First-principles data

Formula, Space group, System, Functional, Remark, "Change in relaxed work of separation per P atom (bulk-to-surface segregation energy, negative if embrittling) [eV]", Relative change in relaxed work of separation with respect to the pure crystal [%], Relaxed work of separation W_sep (both surfaces combined) [J m-2]
MoSi2, I4/mmm, "cleavage through a sheet of P on Si sites in the (001) plane, C11b structure, 2.44 P per nm² or 1 per 4 primitive cells of the plane, neutral cell, cut between atomic planes 1.33 Å apart, with Si outermost on both sides", r2SCAN, not checked against measurements, -1.05, -8.3, 4.52